Pb diffusion along the Σ11 (113)[1-10] symmetric tilt grain boundary in fcc Rh by RPBE (remark: the same calculation in r2SCAN missed its lab check) → [1-10] diffusion activation energy, migration plus any defect formation 2.21 eV, [33-2] diffusion activation energy, migration plus any defect formation 2.82 eV, change in diffusion activation energy from bulk to boundary (direction of lowest activation energy) -0.79 eV, Qgb − Qv + E_seg (minimum over directions, E_seg < 0 for segregation) -1.25 eV